Simulation summary

r2SCAN run on PtBi2 (Fm-3m) (remark: doubtful) finished: mean Fermi velocity ⟨v_F⟩ = 8.135 10⁵ m/s
PBEsol run on Nb3In (Cmmm) (remark: doubtful) finished: mean Fermi velocity ⟨v_F⟩ = 4.320 10⁵ m/s
PBEsol run on ZrGa2Al (P4/mmm) (remark: doubtful) finished: mean Fermi velocity ⟨v_F⟩ = 6.889 10⁵ m/s
revTPSS run on ScInGaAl (Pmmm) (remark: doubtful) finished: mean Fermi velocity ⟨v_F⟩ = 5.978 10⁵ m/s
PBEsol run on CuPd3 (I4/mmm) finished: mean Fermi velocity ⟨v_F⟩ = 2.375 10⁵ m/s, intraband plasma frequency ω_p (isotropic average) = 5.040 eV, unscreened plasma energy in the basal plane = 5.436 eV, c-axis Drude plasma frequency = 4.135 eV, directionally averaged resistivity–mean free path product = 7.404 10⁻¹⁶ Ω m², (ρλ)_ab = 6.713 10⁻¹⁶ Ω m²
r2SCAN run on CdGa (P-6m2) (remark: doubtful) finished: mean Fermi velocity ⟨v_F⟩ = 12.53 10⁵ m/s
WC run on Ba2AgGa (R3m) (remark: doubtful) finished: mean Fermi velocity ⟨v_F⟩ = 2.911 10⁵ m/s
PBEsol run on ZrSe (P4/nmm), at the lattice parameters of ZrS (remark: doubtful) finished: mean Fermi velocity ⟨v_F⟩ = 4.428 10⁵ m/s
TPSS run on PdPtCa2 (Fm-3m) (remark: doubtful) finished: mean Fermi velocity ⟨v_F⟩ = 5.470 10⁵ m/s
AM05 run on MgTiPdIn (P4mm) (remark: doubtful) finished: mean Fermi velocity ⟨v_F⟩ = 2.733 10⁵ m/s
BLYP run on ZnNi2Pd (P4/mmm) (remark: doubtful) finished: mean Fermi velocity ⟨v_F⟩ = 2.728 10⁵ m/s
r2SCAN run on AlCuPtNi (Pmmm) (remark: doubtful) finished: mean Fermi velocity ⟨v_F⟩ = 4.508 10⁵ m/s
r2SCAN run on LaLuC2 (R-3m), at the lattice parameters of LuLaO2 (remark: doubtful) finished: mean Fermi velocity ⟨v_F⟩ = 2.615 10⁵ m/s
HISS+SOC run on Ba2SrNa (F-43m), on the lattice of Ba2SrCa (remark: doubtful) finished: mean Fermi velocity ⟨v_F⟩ = 3.234 10⁵ m/s
vdW-DF3-opt2 run on PtPd2Cd (P4/mmm) (remark: doubtful) finished: mean Fermi velocity ⟨v_F⟩ = 3.579 10⁵ m/s
PBEsol run on Cu2PtHf (P4/mmm) (remark: doubtful) finished: mean Fermi velocity ⟨v_F⟩ = 3.033 10⁵ m/s
SOGGA run on Sn2CaAs (P4/mmm) (remark: doubtful) finished: mean Fermi velocity ⟨v_F⟩ = 7.795 10⁵ m/s
LDA run on MgZr3 (Pmmm), at the lattice parameters of Zr3Zn (remark: doubtful) finished: mean Fermi velocity ⟨v_F⟩ = 3.108 10⁵ m/s
PBEsol+SOC run on ZnCuAgBa (R3m) (remark: doubtful) finished: mean Fermi velocity ⟨v_F⟩ = 5.493 10⁵ m/s
LDA run on InSb (P4/nmm) (remark: doubtful) finished: mean Fermi velocity ⟨v_F⟩ = 6.428 10⁵ m/s
LDA run on ordered PdIn0.5Al0.5 (P4/mmm) (remark: doubtful) finished: mean Fermi velocity ⟨v_F⟩ = 8.691 10⁵ m/s
PBEsol run on Heusler InAg2Ce finished: mean Fermi velocity ⟨v_F⟩ = 1.281 10⁵ m/s, spin polarization P close to the Fermi level = 74.76 %, maximum local spin moment = 0.640 μB [observed: ordered moment 0.97 μB (L2_1 (Heusler), for Ce, neutron diffraction)]
r²SCAN+SOC run on AlCu2Ta (Fm-3m) finished: mean Fermi velocity ⟨v_F⟩ = 3.808 10⁵ m/s
mBEEF run on GaLuCaSi (Amm2) (remark: doubtful) finished: mean Fermi velocity ⟨v_F⟩ = 3.100 10⁵ m/s
SG4 run on AgLa2Sr (P4mm) (remark: doubtful) finished: mean Fermi velocity ⟨v_F⟩ = 2.463 10⁵ m/s
vdW-DF-C09 run on CuZnLaCa (P3m1) (remark: doubtful) finished: mean Fermi velocity ⟨v_F⟩ = 2.384 10⁵ m/s
r²SCAN-L run on InAg (P4/nmm) (remark: doubtful) finished: mean Fermi velocity ⟨v_F⟩ = 10.54 10⁵ m/s
WC run on AlPt3 (P-6m2) (remark: doubtful) finished: mean Fermi velocity ⟨v_F⟩ = 6.345 10⁵ m/s
HSE12 run on Al3Y (Pm-3m), on the lattice of Mg3Y (remark: doubtful) finished: mean Fermi velocity ⟨v_F⟩ = 4.931 10⁵ m/s
r2SCAN run on PtGaAgZn (P4mm) (remark: doubtful) finished: mean Fermi velocity ⟨v_F⟩ = 9.227 10⁵ m/s
PBEsol run on NiMoGe2 (P4mm), at the lattice parameters of MoNiCu2 finished: mean Fermi velocity ⟨v_F⟩ = 4.134 10⁵ m/s, intraband plasma frequency ω_p (isotropic average) = 5.757 eV, unscreened plasma energy in the basal plane = 6.585 eV, c-axis Drude plasma frequency = 3.566 eV, directionally averaged resistivity–mean free path product = 8.739 10⁻¹⁶ Ω m², (ρλ)_ab = 6.933 10⁻¹⁶ Ω m²
MS0 run on LaLuO2 (R-3m) (remark: doubtful) finished: mean Fermi velocity ⟨v_F⟩ = 4.882 10⁵ m/s